Simulation summary

crystal  symmetry  case  theory  remark  result  measured
MoTaN  P4/nmm  -  DFT (PBEsol)  doubtful: two programs disagree under PBEsol  reflectance at 589 nm 46.17 %; extinction coefficient at 589 nm 2.390; extinction coefficient at 193 nm 2.346  -
Mo$_{7}$Zr  P4/mmm  -  EAM (force field)  -  lowest optical phonon at the zone centre (negative if imaginary) 147.7 cm⁻¹  -
In3Al2Sb3As2  Cm  at 1.5 GPa  HSE06 hybrid DFT  -  theoretical smallest direct gap 0.961 eV  -
Hg$_{3}$PbS$_{2}$Se$_{2}$  Pmm2  Aem2 ordered phase  HSE06 hybrid DFT  -  formation energy -0.3 eV per atom  -
ordered CdPbSSe$_{0.5}$Te$_{0.5}$  Amm2  -  WC  -  theoretical band gap 0.7 eV  -
CaNiPt3S5O3  Cm  -  r2SCAN+rVV10  not the ground state  formation energy -0.8 eV per atom  -
CrW$_{3}$O$_{12}$  I4mm  -  SevenNet-l3i5 (machine-learned potential)  -  volume 14 Å³ per atom  -
ordered Sn$_{0.5}$Ge$_{0.5}$S$_{0.5}$Se$_{0.5}$  Pm  shear strain of +2.25% between the [100] and [001] directions  r2SCAN+rVV10  -  hole mass (harmonic mean over directions) 0.762 m_e; energy relative to the unstrained cell 0.863 meV/atom; shear stress 0.494 GPa  -
Ca2WSeO8  P2/c  +2.25% uniaxial strain along [100]  N12-SX  -  theoretical smallest direct gap 5.947 eV  -
GeS2  Ibam  -  DFT-LDA  -  mean electron effective mass 0.61 electron masses  -
CO$_{2}$  Pbcn  -  MACE-MPA-0 (machine-learned potential)  doubtful: it includes the strain energy of another functional's geometry  energy relative to the Pa-3 structure -0.95 meV/atom  -
Al$_{3}$Ag$_{2}$  I4/mmm  -  AM05  -  volume 17 Å³ per atom  -
ordered Cs$_{0.5}$Rb$_{0.5}$KPtTe$_{2}$  C2  -  HLE17  -  theoretical smallest direct gap 1.470 eV  -
LaCaPTe  R3m  -  HSE06+SOC  -  theoretical smallest direct gap 1.946 eV  -
ZrBi$_{3}$AgNa$_{2}$S$_{8}$  C2/m  -  HSE06 hybrid DFT  -  formation energy -0.8 eV per atom  -
RuTaGe  P$\bar{6}$m2  -  DFT (PBEsol)  -  formation energy -0.4 eV per atom  -
WMo2Se6  P-6m2  +1.5% biaxial strain in the (0001) plane  HSE06+D3  -  strain normal to the (0001) plane -0.537 %  -
Be$_{2}$Cd$_{3}$SSe$_{4}$  R3m  -  MACE-MPA-0 (machine-learned potential)  -  lowest optical phonon at the zone centre (negative if imaginary) 23.34 cm⁻¹  -
ordered Sb$_{2}$S$_{0.5}$Se$_{0.5}$Te$_{2}$  -  isolated sheet, +2% uniaxial strain along the shortest lattice vector  HSE06@PBE  -  theoretical band gap 1.1 eV  -
AuVS2  R-3m  at 10 GPa  r2SCAN meta-GGA  -  lattice constant a 3.101 Å; lattice constant c 22.50 Å; density 8.296 g/cm³; mean distance to the nearest neighbour 2.301 Å; shortest distance from V to its first shell of neighbours 2.299 Å; longest distance from V to its first shell of neighbours 2.299 Å  -
Ni$_{5}$Pt$_{2}$Co  I4/mmm  -  PBEsol+DMFT  -  largest lasting moment of a d shell in the paramagnet 1.577 μB; largest instantaneous moment of a d shell 1.856 μB  -
anatase TiO$_{2}$  -  shear strain of +1.12% between the [001] and [100] directions  BLYP  -  theoretical smallest direct gap 2.356 eV  unstrained TiO2 (anatase, I41/amd): smallest direct gap 3.5 eV
NiCo$_{5}$Ir$_{4}$  P4/mmm  -  SevenNet-0 (machine-learned potential)  -  formation energy 0.1 eV per atom  -
C$_{22}$H$_{14}$N$_{2}$  P2$_{1}$/c  P = 1.5 GPa  non-SCC DFTB+LJ (tight binding)  -  theoretical smallest direct gap 2.453 eV  -